Simulation summary

| Formula | System | Method | Remark | Equilibrium defect charge at E_F − E_V = 0, referenced to the 4H-SiC valence band [e] | Stable charge state at the CBM of 4H-SiC [e] |
|---|---|---|---|---|---|
| a C dangling bond (backed by three Si) with added S near the interface of SiO2 on the polar faces of 4H-SiC | 0.9 Å into the 4H-SiC from interface 2, the C face, (000-1), of 4H-SiC against SiO2 | TASK | one site in one model; shallow levels aren't counted; a lower structure may be missing; its depth differs with its charge | 1 | -1 |